DFT-PBE gives a (11-20)-oriented MgInAlO4 surface in No. 160 (4.9 Å film) a conduction band minimum below the vacuum level of 3.94 eV.